Computed values

Calculations on the (001) facet of Ni2Cu (C2/c, monoclinic) (4.0 Å thick film) with PBEsol yield an electron work function of 5.13 eV.
Calculations on the (010) surface of RuRh2Co2Al5 (Cm) (8.2 Å film) with PBEsol yield an electron work function of 4.88 eV.
Calculations on a 2D sheet of Cu2VS4 (P-42m, tetragonal) (N = 2 layers) with optB86b-vdW yield an electron work function of 6.07 eV.
Calculations on the (100) facet of Nb4Au (C2/m, monoclinic) (13.4 Å thick film) with LDA yield an electron work function of 3.86 eV.